Calculated properties

crystal	space group	method	remark	B/G	longitudinal wave velocity [km/s]	transverse sound velocity [km/s]	mean sound velocity vm [km/s]	Debye temperature [K]	minimal lattice thermal conductivity (k_min) [W/m-K]
Ni4ZnIn	C2/m, no. 12	r²SCAN	metallic, and in good metals electrons carry most of the heat	3.25	5.06	2.36	2.66	343	1.0
Ag3CrF7	Cm, no. 8	r2SCAN+U	-	4.17	3.74	1.59	1.80	225	0.68
LaYGa6	P-6m2, no. 187	r²SCAN	metallic, and in good metals electrons carry most of the heat	1.65	4.48	2.60	2.88	314	0.72
K7(P6O18)(NO3)·H2O	P1, no. 1	r²SCAN	-	1.96	4.39	2.42	2.69	328	0.86
CaCoTeO6	C2, no. 5	r2SCAN+U	-	1.95	6.38	3.52	3.93	507	1.4
MoCrB	Pnma, no. 62	r²SCAN	metallic, and in good metals electrons carry most of the heat	1.71	8.20	4.71	5.23	707	2.0
AlCrF6	R-3, no. 148	r2SCAN+U	-	0.77	5.75	3.96	4.31	573	1.5
Cu3SnSe3S	Cm, no. 8	r²SCAN	metallic, and in good metals electrons carry most of the heat	2.85	4.32	2.11	2.37	254	0.61
Eu2RuH6	Fm-3m, no. 225	r²SCAN	-	1.69	3.93	2.26	2.51	330	0.92
SrHf(AsO4)2	P-3	r²SCAN	-	1.29	3.94	2.44	2.69	324	0.81
SrCu4AsP2	P4/mmm	r²SCAN	metallic, and in good metals electrons carry most of the heat	2.19	5.05	2.69	3.01	355	0.91
Y8GeAs3Te4	R-3m, no. 166	r2SCAN+rVV10	metallic, and in good metals electrons carry most of the heat	1.55	4.81	2.84	3.14	313	0.65